Computed values

Q: What does PBE give for TaNbC2 (R-3m, #166)?
A: The energy of formation is -0.64 eV/atom.

Q: What does PBEsol give for InGa4P2Sb3 (Imm2, #44)?
A: The energy of formation is -0.15 eV/atom.

Q: What does PET-MAD-S 1.6 (machine-learned potential) give for TiTa2Si6 (C222, #21)?
A: The energy of formation is -0.49 eV/atom.

Q: What does MACE-MPA-0 (machine-learned potential) give for an ultrathin sheet of CdCl2 (R-3m, #166) (layer number N = 1) (remark: doubtful: it includes the strain energy of another functional's geometry)?
A: The energy of formation is -1.22 eV/atom.

Q: What does optB88-vdW give for Hf2Zr3N5 (R-3m, #166)?
A: The energy of formation is -2.06 eV/atom.

Q: What does r2SCAN+D3(BJ) give for YIn3O6 (Pc, #7)?
A: The energy of formation is -2.35 eV/atom.

Task: estimate the RPBE result for GeSb2Te4 (R3m, #160) (remark: doubtful: it includes the strain energy of another functional's geometry).
Answer: energy of formation -0.10 eV/atom
Experimentally, GeSb2Te4 (phase not stated) has a formation enthalpy of -92 kJ/mol.

Task: estimate the MACE-MPA-0 (machine-learned potential) result for In3Al2GaN6 (Cm, #8).
Answer: energy of formation -0.45 eV/atom

Task: estimate the r2SCAN+D3(BJ) result for an ultrathin sheet of Cd3Br4Cl2 (P-1, #2) (layer number N = 1).
Answer: energy of formation -1.23 eV/atom

Q: What does PBEsol give for TiTa3O8 (P2/m, #10)?
A: The energy of formation is -2.82 eV/atom.

Task: estimate the r2SCAN result for 1T-TiSSe (P3m1, #156) (remark: doubtful: it includes the strain energy of another functional's geometry).
Answer: energy of formation -1.41 eV/atom

Q: What does RPBE give for TeMoO6 (P4cc)?
A: The energy of formation is -1.18 eV/atom.

Q: What does rSCAN give for NbWO4 (P21/c) (remark: doubtful: it includes the strain energy of another functional's geometry)?
A: The energy of formation is -2.07 eV/atom.

Q: What does PET-MAD-S 1.6 (machine-learned potential) give for TaSiC2 (R3m, #160)?
A: The energy of formation is -0.06 eV/atom.

Task: estimate the PBE result for RhPtAl2 (P4/mmm, #123).
Answer: energy of formation -1.00 eV/atom

Task: estimate the r2SCAN result for BaSrZrTiO6 (I-4).
Answer: energy of formation -3.50 eV/atom